Calculated properties

* F-covered amorphous SiO2 (4.1 F atoms/nm²), ligand transfer F* + HBr → Br* + HF, which hands Br to a top Si atom (originally bonded to 3 O and 1 F), 1.45 nm² cell: transition-state theory on r2SCAN+rVV10 (remark: this method missed its lab check on barriers; one patch of a glass that a learned potential made; the surface is metastable, as it has a lower form) log10 of the rate of crossing the barrier in s⁻¹ (from the gas at 1 Torr, per free site, 150 °C) -16.4, log10 of the rate of crossing the barrier in s⁻¹ (from the gas at 1 Torr, per free site, 250 °C) -12.8, log10 of the rate of crossing the barrier in s⁻¹ (from the gas at 1 Torr, per free site, 350 °C) -10.3, log10 of the rate constant of crossing the barrier in s⁻¹ (from the adsorbed state, 150 °C) -11.0, log10 of the rate constant of crossing the barrier in s⁻¹ (from the adsorbed state, 250 °C) -6.7, log10 of the rate constant of crossing the barrier in s⁻¹ (from the adsorbed state, 350 °C) -3.8
* monoclinic ZrO2 (space group P21/c), Au on Zr's site, charge 0, spin 1/2, about C1 symmetry, nucleus: O with 3 Zr at 2.08 to 2.18 Å, 2.71 Å from the atom with the most spin: HSE06 (remark: this charge is never the stable one) net p spin on the atom (in its PAW sphere) 0.018 electrons